Calculations on Ca2PdIn8 in P4/mmm with OFR2 yield a density of states within about 0.4 eV of the Fermi level of 0.429 states/eV per atom.
Calculations on TiPt5 in P2/m with DFT (PBEsol) yield a density of states within about 0.4 eV of the Fermi level of 0.799 states/eV per atom.
With hybrid DFT (HSE06), we obtain for Ta substituting for Ti (next to 8 Ru) in Ti3Nb2Ru6Al in Pmm2 (1 in 6) (remark: doubtful: the average over energy may be far from the value at the Fermi level itself, and can even change the other way) a density of states within about 0.4 eV of the Fermi level of 0.323 states/eV per atom.
With TM, we obtain for V4NiGaC2 in P-6m2 a density of states within about 0.4 eV of the Fermi level of 0.610 states/eV per atom.
With DFT (r2SCAN), we obtain for Ca2MgPt4Ge3 in C222 (remark: doubtful: the cells may differ in a second way, such as a distortion that only some of them made, so their differences needn't come from the stated change) a density of states within about 0.4 eV of the Fermi level of 0.475 states/eV per atom.
Calculations on AlZrSe in P4/nmm with DFT (PBEsol) yield a density of states within about 0.4 eV of the Fermi level of 0.680 states/eV per atom.
With DFT (r2SCAN), we obtain for a neutral vacancy on the hafnium sublattice (V_Hf) (site 2 of 3) in Sc3Hf5N8 in R-3m (32-atom host supercell) a density of states within about 0.4 eV of the Fermi level of 0.197 states/eV per atom.
With r2SCAN+D3(BJ)-ATM, we obtain for substitutional carbon on the boron site (C_B) in TiCuB in Cmcm (1/10 substitution) a density of states within about 0.4 eV of the Fermi level of 0.271 states/eV per atom.
With DFT-LDA, we obtain for Cu3AsSe4 in I-42m a density of states within about 0.4 eV of the Fermi level of 0.423 states/eV per atom.
Calculations on CaNi8 in I4/mmm with vdW-DF2 yield a density of states within about 0.4 eV of the Fermi level of 1.603 states/eV per atom, a spin polarisation near the Fermi level of -44.79 % and a largest spin moment on one atom of 0.466 μB.
Calculations on Ta5W2 in R-3m with hybrid DFT (HSE06) yield a density of states within about 0.4 eV of the Fermi level of 0.735 states/eV per atom.
With DFT (r2SCAN), we obtain for PdPt3Sn8 in Pm-3m (remark: doubtful) a density of states within about 0.4 eV of the Fermi level of 0.398 states/eV per atom.
Calculations on Y2Cu3GaGe4 in C222 with r2SCAN+SOC yield a density of states within about 0.4 eV of the Fermi level of 0.198 states/eV per atom.
With DFT (r2SCAN), we obtain for Ti6PtGe2 in P-62m a density of states within about 0.4 eV of the Fermi level of 0.925 states/eV per atom.
With DFT (r2SCAN), we obtain for HfNbRh6 in P4/mmm a density of states within about 0.4 eV of the Fermi level of 0.691 states/eV per atom and an energy of mixing from NbRh3 and HfRh3 in the Pm-3m structure of -10.84 meV/atom.
With DFT (r2SCAN), we obtain for TiTa2NbCo8 in Cm a density of states within about 0.4 eV of the Fermi level of 1.087 states/eV per atom, a spin polarisation near the Fermi level of 1.33 % and a largest spin moment on one atom of 1.536 μB.
With hybrid DFT (HSE06), we obtain for AuAg2Sn in P4/mmm a density of states within about 0.4 eV of the Fermi level of 0.256 states/eV per atom.
Calculations on a neutral oxygen interstitial defect (O_i) in MnCu3Te4 in P-43m (32-atom host supercell) with DFT (PBEsol) yield a density of states within about 0.4 eV of the Fermi level of 0.528 states/eV per atom, a spin polarisation near the Fermi level of 22.26 %, a net spin moment of the cell of 10.16 μB and a largest spin moment on one atom of 3.208 μB.
Calculations on Sn substituting for P in BaAuP in P63/mmc (25% Sn) with rev-vdW-DF2 yield a density of states within about 0.4 eV of the Fermi level of 0.269 states/eV per atom.
Calculations on a neutral vacancy on the antimony sublattice (V_Sb) (site 3 of 3) in Pt2SnSb3 in Pm (24-atom host supercell) with DFT-LDA yield a density of states within about 0.4 eV of the Fermi level of 0.401 states/eV per atom.
With WC, we obtain for xifengite (Fe5Si3) a density of states within about 0.4 eV of the Fermi level of 0.855 states/eV per atom, a spin polarisation near the Fermi level of -42.46 % and a largest spin moment on one atom of 1.756 μB. Measurements on it find an ordered moment of 1.05 μB (D8_8 (Mn5Si3 type), for Fe, 0 K, 4d site).
Calculations on TaPd3 in P21/m with r2SCAN+SOC yield a density of states within about 0.4 eV of the Fermi level of 0.408 states/eV per atom.
Calculations on substitutional sulfur on the oxygen site (S_O) in La3AlO in Pm-3m (1/8 substitution) with DFT (PBEsol) yield a density of states within about 0.4 eV of the Fermi level of 0.704 states/eV per atom.
With DFT (PBEsol), we obtain for substitutional silicon on the aluminum site (Si_Al) in Nb6PtAl in Pm-3 (1/4 substitution) a density of states within about 0.4 eV of the Fermi level of 1.135 states/eV per atom.